{"formula": "monoclinic Hf2TiS4Se2", "sg": "C2/m, #12", "xc": "SevenNet-0+D3(BJ) (machine-learned potential)", "isotropic shear modulus μ (Hill approximation) [GPa]": 25.68, "E_VRH [GPa]": 64.23, "Voigt-Reuss-Hill Poisson ratio ν_VRH": 0.251}
{"formula": "monoclinic CoPt3CuNi3", "sg": "C2, #5", "xc": "DFT (PBEsol)", "remark": "doubtful: it relaxed to a cell whose proportions differ from the given one's by over 8%", "ΔH_f [eV/atom]": -0.06}